* pristine NiSi(010) in the Pnma setting with b as the smallest lattice parameter, surface Si atom (bonded to 4 Ni and Si, and to Cl of the adsorbate; 0.1 Å below the adsorbate-free surface's top heavy atom) beside intact adsorbed SiCl4, coverage 0.89 × 10¹⁴ cm⁻²: r2SCAN+rVV10 (remark: the thin slab distorts; the surface is metastable, as it has a lower form; at best metastable, as a reacted form is lower) shortest Si-Ni bond distance 2.25 angstrom, maximum Si–Ni bond length 2.39 angstrom, Si–Si bond length 2.41 angstrom, Si–Cl(ads) bond length 2.36 angstrom